r2SCAN meta-GGA gives a two-dimensional structure of W2SSe3 a calculated VBM–CBM gap of 1.83 eV. DFT (PBE) predicts that Sr2PtO2S2 [Imm2] (-0.5% uniaxial strain along [001]) has an energy difference ΔE with respect to the unstrained lattice of 0.275 meV/atom and a stress along the uniaxial loading direction (positive for tension) of -0.778 GPa. WC gives AlGa2N3 [Cmc2_1, #36] (+3.6% uniaxial strain along [010]) a volume per atom of 11.4 Å3/atom. DFT (PBEsol) predicts that In4Ga2As3Sb3 [Amm2, #38] has a volume per atom of 23.9 Å3/atom. r2SCAN meta-GGA gives H4MnO2BrCl [Cm, #8] (+1.5% uniaxial strain along [010]) (remark: doubtful) a harmonic average of the effective mass of holes over crystal directions of 1.844 m_0. DFT (PBE) gives a two-dimensional structure of SnI2 (tin diiodide) a me* of 0.27 m_0. DFT (PBE) gives Na4Au2SbAs [Amm2, #38] an enthalpy of formation of -0.48 eV/atom. LAK predicts that GaAl7P8 [Pm, #6] (-2% uniaxial strain along [010]) has a harmonic average of the effective mass of holes over crystal directions of 0.466 m_0.